1. rearranged form of amorphous Si3N4 with NH2 and NH, then modified (added HF: 1.7 per nm²), recoil ejection of Si(NH2)2 from the surface, kick along the outward normal to the group Si(NH2)2 as a whole, which has 2 Si-N bonds to the surface and whose Si lies 1.98 Å below the highest atom, 1.16 nm² cell at 0 K: r2SCAN molecular dynamics (remark: not checked against measurements; a learned potential made the glass) estimated outward translational kinetic energy of emitted Si(NH2)2 far from the surface, given a recoil of 13.83 eV 0.47 eV, estimated outward translational kinetic energy of emitted Si(NH2)2 far from the surface, given a recoil of 15.82 eV 3.45 eV